Compound; Symmetry; Method; G-modulus [GPa]; Young's modulus (Y) [GPa]
GdPd2Al3; P6/mmm; DFT-r2SCAN; 69; 174
CaGd2Te4; P2/m; DFT-r2SCAN; 22; 55
PtVO4; Cmmm; r²SCAN+U; 113; 296
HgCdS2; P-4m2; r²SCAN+rVV10; 14; 40
Fe15NiP64; C2; DFT-r2SCAN; 125; 290
PbBi2Se4; R-3m; r²SCAN+rVV10; 22; 56
Y3Ni; Pnma; DFT-r2SCAN; 20; 52
Ag2CdIn; Pmm2; DFT-r2SCAN; 27; 74